DFT results

GGA-PBEsol run on Y2Si2O7 (space group Fd-3m) finished: electron effective mass = 1.21 m_e
GFN1-xTB (tight binding) run on Pb3SnSe4 (space group C2/m) finished: volume = 25.0 Å³/atom
MACE-MPA-0 (machine-learned potential) run on SrMnZnSb (space group P4/nmm) (remark: not the ground state; doubtful: it relaxed to a cell whose proportions differ from the given one's by over 8%) finished: lowest optical phonon at the zone centre (negative if imaginary) = 35.49 cm⁻¹
r²SCAN run on Ti2MnPt2CoAl2 (space group C222), C222-type ordering finished: density of states within about 0.4 eV of the Fermi level = 0.261 states/eV per atom, spin polarisation near the Fermi level = 36.91 %, largest spin moment on one atom = 1.671 μB